Calculated properties

When BaGaAlO<sub>4</sub> (space group No. 5) is calculated with r²SCAN, the field gradient Vzz (Ba) is -13.0 ×10²¹ V/m², the field gradient's asymmetry (Ba) is 0.51, the quadrupole coupling size (Ba) is 74.4 MHz, the highest NQR line (Ba) is 38.8 MHz, the field gradient Vzz (Ga) is -3.23 ×10²¹ V/m² and the field gradient's asymmetry (Ga) is 0.79.